Simulation summary

compound & system & theory & remark & contribution of the assigned motion to the band [%] \\
\hline
α-cristobalite SiO2(101) with 4.9 single silanols per nm² & band of the bend of OH bonded to Hf (mixed with the Hf-O stretch of OH bonded to Hf; torsion of OH bonded to Si; one mode per cell) at the reacting site after the step Hf-O-H* + InMe3 → Hf-O-InMe2* + CH4 (earlier: HfCl4 binds at O-H and loses Cl as HCl, then H2O replaces the grafted group's Cl with OH, releasing HCl (three times)), 1.6 nm² cell & r2SCAN+rVV10 & the product may have lower forms & 48 \\
bare rhodium (111) substrate & band of the rock of NH2 bonded to N and Rh (mixed with the twist of NH2 bonded to N and Rh; bend of NH bonded to N and two Rh; one mode per cell) at the reacting site after the step N2H4 → NHNH2* + H* (N2H4 dissociates at a bond to H), 1.0 nm² cell & r2SCAN+rVV10 & the product may have lower forms & 53 \\
Ge(100)-(2×1) with 0.5 ML SH and 0.5 ML H (one of each on every dimer, SH all on one side of the row) & band of the bend of SH bonded to Ge (mixed with the rock of CH3 bonded to Si; one mode per cell) at the reacting site after the step S-H* + SiMe3(NMe2) → S-SiMe3* + HNMe2, 1.3 nm² cell & r2SCAN+rVV10 & the product may have lower forms & 53 \\
Si0.5Ge0.5(100)-(2×1) with the single dangling bond of every dimer atom passivated by H & band of the rock of CH3 bonded to C (mixed with the rock of CH2 bonded to C and N; one mode per cell) at the reacting site after the step Si-H* + Hf(NEtMe)4 → Si-Hf(NEtMe)3* + HNEtMe, 1.2 nm² cell & r2SCAN+rVV10 & one random arrangement of the alloy; the product may have lower forms & 45 \\
amorphous InGaZnO4 with a surface OH density of 6.9 nm⁻² & band of the bend of OH bonded to Ga and In (the highest in wavenumber of 4 such; one mode per cell) at the reacting site before the step O-SiH2(NEt2)* + H2O → O-SiH2(OH)* + HNEt2 (earlier: SiH2(NEt2)2 binds at O-H and loses NEt2 as HNEt2), 1.2 nm² cell & r2SCAN+rVV10 & one small patch, and a learned potential made the glass & 64 \\
Ru(0001) with a (2×2) O adlayer at quarter-monolayer coverage in hcp hollows & band of the antisymmetric deformation of CH3 bonded to N (the lower in wavenumber of 2 such; one mode per cell) at the reacting site after the step Hf(NMe2)4 → Hf(NMe2)3* + NMe2*, 1.0 nm² cell & r2SCAN+rVV10 & the product may have lower forms & 77 \\
bare hexagonal La2O3(0001) & band of the antisymmetric La-O stretch of O bonded to three La and Si (2 modes per cell) at the reacting site after the step SiMe3(NMe2) → SiMe3* + NMe2*, 1.2 nm² cell & r2SCAN+rVV10 & the product may have lower forms; less sure, as it couples to atoms that were held & 61 \\
NH2/NH-terminated β-Si3N4(0001) (6.0 NH2 nm⁻², 6.0 NH nm⁻²) & band of the bend of SiH bonded to two Cl and N (mixed with the bend of NH bonded to two Si; the higher in wavenumber of 2 such; one mode per cell) at the reacting site after the step N-H* + SiHCl3 → N-SiHCl2* + HCl, 1.5 nm² cell & r2SCAN+rVV10 & the product may have lower forms & 73 \\